Simulation summary

| Compound | Case | Method | Remark | ⁷¹Ga NMR quadrupolar coupling parameter C_Q [MHz] |
|---|---|---|---|---|
| reduced-density amorphous InGaZnO4 (ρ = 4.75 g cm⁻³) | Ga atom (bonded to 4 O at 1.83 to 1.87 Å) (the lower in coupling of 2 such), quenched structure 5, no defects | r2SCAN with semicore states | such values missed their lab check; a learned potential made the glass | -11.3 |